DFT results

We ran r²SCAN ΔSCF on r²SCAN+rVV10 geometries on a C atom (in C2F3O2; bonded to 3 F and C) of reacted CF3COOH (split into C2F3O2 (on Hf) and H (on O)) on clean monoclinic HfO2(-111) slab (areal coverage of 0.76 per square nanometer) (remark: its lab check passed, but had no case like this; other products may be lower) and found that its core-level C 1s binding energy (from the vacuum level of the adsorbate-free surface, calibrated to one measured line) is 297.53 eV. We ran HSE06 ΔSCF on r²SCAN+rVV10 geometries on a C atom (in C8H23OSb2Si2; bonded to 3 H and Si; one of 6 alike) of the adsorbed product of the step O-Sb(OEt)2* + Sb(SiMe3)3 → O-Sb(OEt)(Sb(SiMe3)2)* + SiMe3(OEt) (earlier: Sb(OEt)3 binds at O-H and loses OEt as EtOH) on α-cristobalite SiO2(101) slab with single (Q3) silanols at a coverage of 4.9 nm⁻² (areal coverage of 0.61 per square nanometer) (remark: its lab check passed, but had no case like this; the product may have lower forms; less sure, as electrons probably drifted into a level that the hole pulls down) and found that its core-level C 1s binding energy (from the vacuum level of the adsorbate-free surface, calibrated to one measured line) is 289.85 eV.